First-principles data

Compound & System & Functional & Remark & Result \\
\hline
B dopant on the Al sublattice at the (10-10)-plane 180° domain wall in wurtzite AlN & zigzag IDB*, ε$_{xx}$ = ε$_{yy}$ = +2% with z along the polar axis, charge q = 0, 1 defect per 93 Å² of domain wall, wall displaced as a flat plane & r2SCAN+rVV10 & not checked against measurements & energy barrier for the domain wall to step through the defect in the easier direction 2.374 eV; migration barrier for the domain-wall step through the defect, harder direction 2.393 eV; overall energy barrier for the domain wall to pass the defect, easier direction 2.616 eV; overall energy barrier for the domain wall to pass the defect, harder direction 2.616 eV; domain-wall motion barrier without the defect, for the same wall area 2.525 eV \\
P4mm PbTiO$_3$(001) ferroelectric capacitor with RuO$_2$-terminated SrRuO$_3$(001) top and bottom electrodes in short circuit & thickness 17 cation planes, terminated by PbO, SrRuO$_3$ in the cubic perovskite structure strained to match the ferroelectric, abrupt junctions, single-domain state & r2SCAN+rVV10 & the same calculation in HSE06 missed its lab check; a band edge is near the Fermi level in r2SCAN+rVV10, so carriers may spill into the film & φ$_{Bn}$ at the interface where P points from the electrode into the film 1.37 eV; n-type SBH (polarization into the interface) 0.04 eV; hole SBH at the interface on the tail side of the polarization vector 0.62 eV; φ$_{Bp}$ at the interface where P points from the film into the electrode 1.94 eV \\
Ir(CH$_2$CHCH$_2$)(CO)$_3$(a) → Ir(CH$_2$CHCH)(CO)$_3$(a) + H(a) on IrAl(110)-Al/Ir & - & r2SCAN+rVV10//rev-vdW-DF2 & the same calculation in rev-vdW-DF2 missed its lab check & forward activation barrier from the adsorbed reactant 0.68 eV; apparent activation energy relative to the gas-phase reactant -3.38 eV \\
methylated a-SiO$_2$ slab modeling SiOCH, bearing 2.8 Si-CH$_3$ groups and 1.4 OH groups per nm² & reaction O-H* + Ru(dmpd)2 → O-Ru(dmpd)* + Hdmpd (Ru(dmpd)2 = bis(2,4-dimethylpentadienyl)ruthenium) at a full inhibitor layer of acetic acid (bound by AcOH + OH* → C2H3O2* + H2O; 0.7 per nm²), slab cell with a surface area of 1.45 nm² & ωB97M-V//r2SCAN+rVV10 & not checked against measurements; a higher saddle may lie on the way; from a constrained structure, not a true saddle; one patch of a glass that a learned potential made; the slab may have a lower form; the true top may be higher & apparent activation energy relative to the separated reactants 1.92 eV; activation barrier relative to the adsorbed state 2.63 eV; TS energy on the inhibited surface relative to that on the uninhibited surface, each at its best site 1.50 eV \\
amorphous indium zinc oxide with an atomic In:Zn ratio of 1:3 & Zn atom (bonded to 4 O; 3.51 Å from the defect) at an O vacancy (charge +2; the missing O was bonded to 2 In and 2 Zn; nearest metals In at 2.2 Å, Zn at 2.5 Å, Zn at 2.5 Å, In at 2.7 Å and In at 3.2 Å) & LAK on r2SCAN geometries & such values missed their lab check; a learned potential made the glass & ⁶⁷Zn NMR quadrupolar coupling parameter C_Q 21.1 MHz \\
amorphous InGaZnO$_4$ & O atom (bonded to 1 In, 1 Ga and 2 Zn; 3.55 Å from the defect) at interstitial H (charge -1; as H on metal; nearest metals Ga at 1.6 Å, Ga at 2.6 Å, In at 2.7 Å, Zn at 2.9 Å and Ga at 3.0 Å) & r²SCAN & not checked against measurements; a learned potential made the glass; usually not the lowest form at this charge; without the cell's charged background, about 0.2 eV higher per unit of positive charge; with the core hole its sign may differ & initial-state contribution to the O 1s binding energy shift from the average over O atoms in the defect-free film -0.23 eV; O 1s binding energy shift in the initial-state approximation, relative to the same atom without the defect -0.17 eV \\
gas-phase reaction WF6 + Si(NH2)4 → W(NHSi(NH2)3)F5 + HF & second reactant: a molecular model of an amino group; surface modeled: silicon nitride & transition-state theory with Eckart tunneling on r2SCAN-D4//ωB97X-D3(BJ) & not checked against measurements; another of the model's groups binds in the highest saddle, which may lie too low & decadic logarithm of the reaction rate constant in cm³ per molecule per second at 100 °C in the high-pressure limit -23.4; decadic logarithm of the reaction rate constant in cm³ per molecule per second at 200 °C in the high-pressure limit -21.8; decadic logarithm of the reaction rate constant in cm³ per molecule per second at 300 °C in the high-pressure limit -20.7; decadic logarithm of the reaction rate constant in cm³ per molecule per second at 400 °C in the high-pressure limit -19.9 \\
bare Rh(111) slab & Si atom (in C4H13NSi2; bonded to N and 3 C) of reacted SiMe3(NHSiMe3) (split into C4H13NSi2 (on Rh) and 2 × CH3 (on Rh)), θ = 1.01 nm⁻² & r2SCAN ΔSCF on r2SCAN+rVV10 geometries & not checked against measurements; other products may be lower & initial-state part of the Si 2p3/2 shift (relative to Si bonded to N and 3 C in gaseous SiMe3(NHSiMe3), after adding the adsorbate-free surface's work function) 1.89 eV \\